{"compound": "Pt5In2", "space_group": "Cccm", "method": "DFT-r2SCAN", "shear modulus [GPa]": 54, "Young's modulus [GPa]": 149}
{"compound": "cadmium silicon phosphide (CdSiP2)", "space_group": "I-42d", "method": "r2SCAN+rVV10", "shear modulus [GPa]": 42, "Young's modulus [GPa]": 109}
{"compound": "SrLaCuS3", "space_group": "Pnma", "method": "DFT-r2SCAN", "shear modulus [GPa]": 38, "Young's modulus [GPa]": 95}
{"compound": "Ge4 Ni3 Pt1", "space_group": "P2_1/m", "method": "DFT-r2SCAN", "shear modulus [GPa]": 68, "Young's modulus [GPa]": 179}
{"compound": "perovskite sodium iron trifluoride", "method": "r2SCAN+U", "shear modulus [GPa]": 25, "Young's modulus [GPa]": 68}
{"compound": "K2 Mn1 O3", "space_group": "Cmcm", "method": "DFT-r2SCAN", "shear modulus [GPa]": 26, "Young's modulus [GPa]": 68}
{"compound": "Cu4 La3", "space_group": "Cmcm", "method": "DFT-r2SCAN", "shear modulus [GPa]": 12, "Young's modulus [GPa]": 35}
{"compound": "Al4SnBi2Te", "space_group": "I-42m", "method": "r2SCAN+rVV10", "shear modulus [GPa]": 26, "Young's modulus [GPa]": 66}
{"compound": "Hg3CdSe4", "space_group": "Pmn21", "method": "DFT-r2SCAN", "shear modulus [GPa]": 14, "Young's modulus [GPa]": 37}
{"compound": "Al4 Ba3 Zn1", "space_group": "P6_3mc", "method": "DFT-r2SCAN", "shear modulus [GPa]": 17, "Young's modulus [GPa]": 44}
{"compound": "Cu2 Pd3 Se4", "space_group": "P2_1/c", "method": "DFT-PBEsol", "shear modulus [GPa]": 30, "Young's modulus [GPa]": 82}
{"compound": "vacancy-ordered double perovskite potassium hexachlorotitanate", "space_group": "Fm-3m", "method": "r2SCAN+rVV10", "shear modulus [GPa]": 11, "Young's modulus [GPa]": 27}